Simulation summary

ordered Zn0.5Cd0.5SiAs2 (I-4, No. 82) by HSE06 -> ΔEf -0.24 eV/atom
In4GaN5 (R-3m) by MACE-MPA-0 (machine-learned potential) -> ΔEf 0.22 eV/atom
Rh3Ni5 (I-4m2) by MACE-MPA-0 (machine-learned potential) -> ΔEf 0.03 eV/atom
CsTaCl3 (P63/mmc) by r2SCAN+rVV10 (remark: doubtful: it includes the strain energy of another functional's geometry) -> ΔEf -1.51 eV/atom
SnZrHf2S8 (P1, No. 1), P1 site ordering by N12 (remark: doubtful: it includes the strain energy of another functional's geometry) -> ΔEf -1.15 eV/atom
VMn2GaO6 (R3) by PBEsol -> ΔEf -1.89 eV/atom
In4P3Bi (I-42m, No. 121) by SOGGA11 -> ΔEf -0.08 eV/atom
Ni2Fe2Co3Mn (P-4m2, No. 115) by PBEsol (remark: not the ground state) -> ΔEf 0.03 eV/atom
LuBaTe2Cl (P4/mmm, No. 123) by HSE06 -> ΔEf -1.89 eV/atom
Ni4Zr3 (I4/mmm, No. 139) by MACE-MPA-0 (machine-learned potential) -> ΔEf -0.32 eV/atom
ordered Cd0.8Zn0.2S (I-4m2, No. 119) by WC -> ΔEf -0.68 eV/atom
Bi2Ga2Au5Ag (P3m1, No. 156) by PET-OMat-S (machine-learned potential) -> ΔEf -0.02 eV/atom